Simulation summary

## beta-Si3N4 (P63/m), H interstitial complexed with the N vacancy (H(i)–V(N)), charge -3, spin 1/2, on the N site with 3 Si at a mean 1.74 Å, about Cs symmetry, nucleus: Si with 1 H at 1.57 Å, 3 N at 1.96 to 2.06 Å and 2 Si at 2.38 Å, with the most spin
PBEsol on HSE06 geometries results
remark: the isotropic part lacks core polarization
²⁹Si Fermi contact term: -785 MHz
anisotropic HF interaction constant b for ²⁹Si (defined by A∥ = a + 2b): -7.36 MHz

## Si, B at a substitutional site complexed with Au at a substitutional site (B(Si)–Au(Si)), charge +1, spin 1/2, about C3v symmetry, nucleus: Si with 4 Si at 2.35 to 2.38 Å, 7.92 Å from the atom with the most spin, mean of 3 alike
r²SCAN on HSE06 geometries results
remark: sensitive to the k-mesh; rough, as it's sensitive to the k-mesh; the isotropic part lacks core polarization
²⁹Si Fermi contact term: -4.75 MHz
anisotropic HF interaction constant b for ²⁹Si (defined by A∥ = a + 2b): -1.29 MHz